Computed values

When the second transition state in the aqueous cleavage of the Si-H bond of Si(OSiH3)3-H (a cluster model of silicon's native oxide) by F⁻ (3 further explicit waters, etchant at 1 mol/L, associative path; at this point: Si-O forms, Si-H breaks and 2 H transfers) is calculated with B3LYP-D4/C-PCM, the length of the Si–H bond to the leaving group is 2.363 Å and the magnitude of the imaginary frequency ν‡ is 1117 cm-1.
When the gas-phase dissociation Al(vinyl)Cl2⁺ → Al(vinyl)Cl⁺ + Cl is calculated with ωB97M-V//ωB97X-D3(BJ) (remark: not checked against measurements), the E_diss at 0 K is 2.26 eV.
When the gas-phase dissociative electron attachment e⁻ + GaMe2Cl → GaMeCl + CH3⁻ is calculated with B2GP-PLYP-D3(BJ)//ωB97X-D3(BJ) (remark: not checked against measurements), the thermodynamic energy threshold E_thr at 0 K is 3.20 eV.
When a substitutional S impurity at the N site in c-boron nitride is calculated with r2SCAN with HSE06 band edges (remark: a further charge may be stable; this method missed its lab check), the highest stable defect charge state is 1 e and the lowest charge state that is stable is 0.00 e.
We ran LAK on r2SCAN geometries on an O atom (bonded to 3 Ga at 1.87 to 1.93 Å) in In-Ga-O in the amorphous phase (In:Ga at. ratio 1:2) (defect-free, quenched sample 2) (remark: such values missed their lab check; a learned potential made the glass) and found that its C_Q(¹⁷O) is 5.62 MHz.
When the reaction [C4H9O3P]H* + MoOCl4 → [C4H9O3P]MoOCl3* + HCl at a full inhibitor layer of butylphosphonic acid (bound by BuPO3H2 + OH* → PC4H10O3* + H2O; 3.4 per nm²), less one molecule per cell, on amorphous SiO2 with 4.1 OH per nm² (1.45 nm² cell) is calculated with optB88-vdW//r2SCAN+rVV10 (remark: not checked against measurements; from a constrained structure, not a true saddle; one patch of a glass that a learned potential made; the products lie above the transition state; the slab has a lower form), the transition-state energy relative to the separated reactants is -0.23 eV.
We ran PBEsol at r2SCAN's lattice on a C interstitial in zinc-blende GeSi (an ordered alloy, charge 0, C2v symmetry, local vibrational mode: the 2nd highest of 3, mainly a stretch of Ge-C) and found that its harmonic wavenumber for a supercell of 64 lattice sites with single-k-point sampling is 735 cm-1.
We ran rev-vdW-DF2 on the reaction CH3CH* → CH2CH* + H* on Mo(110) (remark: not checked against measurements) and found that its Δ_rE for separately adsorbed species is -0.67 eV.
We ran ωB97M-V//ωB97X-D3(BJ) on the gas-phase fragmentation [PbBr₃]⁺ (rearranged structure) → [PbBr₂]⁺ + Br (remark: not checked against measurements) and found that its E_diss at 0 K is 1.73 eV.
We ran DD-r2SCAN on an O vacancy in bixbyite indium oxide (in its lowest form at each charge) (remark: not checked against measurements) and found that its relaxation volume in charge state +1 with the Fermi level at the valence band maximum is 1.9 Å^3 and its Ω_rel for q = +1 with E_F at the conduction-band minimum is 7.6 Å^3.
When a Si dangling bond (backed by three N) near the interface of SiO2 on Si3N4 (model 2) (2.4 Å into the amorphous Si3N4 from interface 2) is calculated with HSE06 (remark: one site in one model; shallow levels aren't counted), the q(E_F = E_VBM), a-Si₃N₄ is 1 e and the q at E_F = E_CBM of amorphous Si₃N₄ is -1 e.
When a Ga atom (bonded to 6 O at 1.93 to 2.09 Å) in amorphous phase of In-Ga-Zn-O with 1:2:1 cation stoichiometry (defect-free, quenched sample 3) is calculated with LAK on r2SCAN geometries (remark: such values missed their lab check; a learned potential made the glass), the ⁷¹Ga quadrupolar coupling constant C_Q is 17.1 MHz.
When the reaction N-SiH2Cl* + N2H4 → N-SiH2(NHNH2)* + HCl (co-reactant's ligand exchange; following N-H* + SiH2Cl2 → N-SiH2Cl* + HCl; the grafted Si is bonded to one NH of the surface) on β-Si3N4(0001) with 6.0 NH2 and 6.0 NH per nm² (1.50 nm² cell) is calculated with ωB97M-V//r2SCAN+rVV10 with a CCSD(T) cluster correction (remark: not checked against measurements), the adsorption energy before reaction, E(adsorbed) − E(separated) is -0.45 eV.
When the reaction SiHCl3(g) → SiCl3* + H* (dissociative adsorption) at neighbouring atoms of two dimers in one row (bare Si and bare Si) on clean Si(001)-2×1 (2.36 nm² cell) is calculated with RPBE//r2SCAN+rVV10 (remark: not checked against measurements; the path was followed in a higher electronic state), the reaction energy relative to the separated reactants is -1.30 eV.
We ran r2SCAN+rVV10 on anion-doped polar o-Hf₀.₅Zr₀.₅O₂ with 6.25% of the anion sites occupied by N and 3.12% of the O sites vacant as charge compensation (stress-free, one quasi-random Hf16Zr16O58N4 cell) and found that its crystal density is 8.203 g/cm^3 and its effective phonon frequency of the polar modes is 277 cm-1.
We ran r2SCAN on r2SCAN+rVV10 geometries on a Si atom (in C2H6Si; bonded to 2 C, and to 3 Co of the surface) of reacted SiMe3Cl (split into C2H6Si (on Co), CH3 (on Co) and Cl (on Co)) on bare Co(0001) (coverage 1.19 per nm²) (remark: other products may be lower) and found that its net Bader charge of the silicon atom in the ground state is 1.54 e, its Bader charge of Si with the core hole (hole charge included) is 0.54 e and its extra electrons in the adsorbate's Bader volumes with the core hole relative to the ground state (overestimate of charge transfer) is 1.38.
When thermal ALD of TiAl on Al-terminated γ-TiAl(110) from TiF4, then Al(CH3CH(CH2)CH3)3 (doses: 10 Pa for 2 s then 100 Pa for 10 s, with 5 s purges) is calculated with a mean-field microkinetic model on RPBE//rev-vdW-DF2 (worse than guessing on published processes) (remark: this model missed its lab check; saturation is unsure, as dense layers rebuild the surface; no growth of TiAl; that may be false, as this functional puts deposition too far uphill; not yet steady), the net Al growth per cycle at 200 °C is -0.049 atoms/nm² and the net Ti growth per cycle at 200 °C is -0.064 atoms/nm².
When the gas-phase dissociative ionization e⁻ + NHSiMe3 → (CH3)2SiNH⁺ + CH3 + 2 e⁻ (parent molecule: trimethylsilylaminyl radical) is calculated with PBE0-D3(BJ)//ωB97X-D3(BJ) (remark: not checked against measurements), the thermodynamic energy threshold E_thr at 0 K is 10.01 eV.
When the first transition state in the aqueous cleavage of the Ge-O bond of Ge(OH)3-OGe(OH)3 (a cluster model of GeO2) by H2O2 (keeping its O-O bond) (3 further explicit waters, etchant at 1 mol/L, associative path; at this point: Ge-O forms and H transfer) is calculated with ωB97M-V/SMD//B3LYP-D4, the Wiberg index of the scissile Ge–O bond to the leaving group is 0.69, the intrinsic atomic orbital partial charge on the central germanium atom is 1.72 e, the net atomic charge of the leaving O from IAO population analysis is -0.95 e and the WBI of the forming Ge–O bond is 0.37.
When the reaction SbHF₂(g) → SbHF(g) + F(g) is calculated with r2SCAN-D4//ωB97X-D3(BJ) (remark: not checked against measurements), the dissociation energy at 0 K is 4.63 eV.
We ran HSE06 on an As interstitial in HfZrO₄ (HZO) (P1̄) (an ordered alloy) (remark: a lower state may be missing; an unsure finite-size correction; the host's gap may be too narrow; this method missed its lab check) and found that its (5+/3+) charge transition level above the VBM is 1.27 eV and its (5+/3+) charge transition level below the CBM is 4.17 eV.
When a Zn atom (neighbours O at 1.99, 2.06, 2.09 and 2.44 Å; H at 1.71 Å; nearest metal Zn at 2.85 Å; 1.71 Å from the defect) at interstitial H (charge -1; as H on metal; nearest metals Zn at 1.7 Å, In at 1.9 Å, In at 2.8 Å, Zn at 3.0 Å and Zn at 3.2 Å) in amorphous phase of In-Ga-Zn-O with 3:1:2 cation stoichiometry is calculated with HSE06 ΔSCF on r2SCAN geometries (remark: not checked against measurements; a learned potential made the glass; usually not the lowest form at this charge; includes a lasting rearrangement of the glass; without the cell's charged background, about 0.2 eV higher per unit of positive charge), the Zn 2p binding energy relative to the average for zinc in the defect-free film is 0.55 eV.
We ran r2SCAN+rVV10 on the reaction Si-C + H2S → Si-SH + H-C of one molecule with one Si-C bond in hydrogenated amorphous SiCN with 39 atomic percent hydrogen (simulated as Si₃₆N₂₂C₂₈H₅₄) (at one 1.84 Å bond picked as typical, with the attacked Si bonded to 2 N and 2 C, and the leaving C to 2 H and 2 Si at angles of 106°, 113° and 114° to the bond) (remark: the glass is a bond-switching model) and found that its ZPE correction to the energy of the unreacted molecule next to the bond (relative to the free gas and bare glass) is 0.10 eV, its ZPE of the transition state minus that of the free gas and the empty glass is 0.02 eV and its zero-point energy correction to the reaction energy (relative to the free gas and the empty glass) is 0.18 eV.
When the gas-phase dissociative ionization e⁻ + SbH2(SiMe3) → SbH2 + SiMe3⁺ + 2 e⁻ is calculated with B2GP-PLYP-D3(BJ)//ωB97X-D3(BJ) (remark: not checked against measurements), the thermodynamic energy threshold E_thr at 0 K is 8.78 eV.
When the gas-phase dissociative electron attachment e⁻ + CF3CF=CH2 → CF3 + CH2=CF⁻ (parent molecule: 2,3,3,3-tetrafluoropropene) is calculated with PBE0-D3(BJ)//ωB97X-D3(BJ) (remark: not checked against measurements), the thermodynamic energy threshold E_thr at 0 K is 3.09 eV.
We ran r²SCAN on interstitial C at the metastable form of the coincidence interface of Si-terminated NiSi2(111) with N-terminated TiN(111) (one solute atom per 0.88 nm², matched at 7:12 surface cells, rotated by 10.9°, TiN strained by -2.8% and -2.8%) (remark: not checked against measurements; an idealized interface, with no sites tried inside the TiN; the clean interface may be only metastable; the conductor would break within itself first; the fracture surfaces are metastable) and found that its fracture-surface segregation energy of an interstitial solute relative to bulk NiSi₂, solute on the NiSi₂ side (negative if bound) is -2.08 eV.
We ran r2SCAN-D4/SMD//B3LYP-D4 on aqueous-phase scission of the germanium–tin bond in GeH₂(OH)-SnH₃ (a molecular model for GeSn) by HF (3 further explicit waters, etchant at 1 mol/L, an alternative to the lowest path found, associative path) (remark: this method missed its lab check; rough, as a constrained structure stands in for a saddle) and found that its Gibbs free energy barrier at 25 °C (largest rise from the reactants or any preceding minimum) is 103.9 kJ mol⁻¹.
When HfO₂:La,Mo (6.25 and 3.12 cat%, respectively) in the monoclinic P21/c phase (stress-free, one quasi-random Hf29La2MoO64 cell) is calculated with GGA-PBEsol (remark: not checked against measurements), the mean optical dielectric constant is 5.11.
When an interstitial N2 molecule in amorphous In-Zn oxide (In:Zn = 5:1) (at a site beside a void where it rests at charge 0 as an N2 molecule, with N bonded to no metal, and N bonded to In at 2.56 Å, Fermi level at the conduction band minimum, against N2 gas) is calculated with HISS (remark: a learned potential made the glass; not checked against measurements; without dispersion; one site in one model), the ΔE_f (charge 0) is 1.13 eV.
When Al(iPr-amd)I2 adsorbed on Al-terminated θ-CuAl2(001) (iPr-amd: N,N'-diisopropylacetamidinate) is calculated with r2SCAN+rVV10//rev-vdW-DF2 (remark: the same calculation in rev-vdW-DF2 missed its lab check; some starts fell apart, so it may be short-lived), the adsorption energy ΔE_ads (exothermic negative) is -1.49 eV and the formation energy (reference states: Al(s), CH₄(g), NH₃(g), HI(g), H₂(g)) is 2.49 eV.
We ran r²SCAN on Ir₃La₇ (P6₃mc) (r2SCAN structure) and found that its ρλ along the a axis at constant λ is 34.0 ×10⁻¹⁶ Ω m², its c-axis ρ₀λ figure of merit in the constant-mean-free-path approximation is 20.8 ×10⁻¹⁶ Ω m² and its ρλ product (constant mean free path, from the direction-averaged conductivity) is 28.1 ×10⁻¹⁶ Ω m².
We ran B2GP-PLYP-D3(BJ)//ωB97X-D3(BJ) on gaseous WCl5(OMe2)⁻ (triplet, anion of: pentachloro(dimethyl ether)tungsten) (remark: the singlet is spin-contaminated, so the true gap is probably about twice this) and found that its singlet–triplet electronic energy gap (E_S − E_T) is 0.34 eV.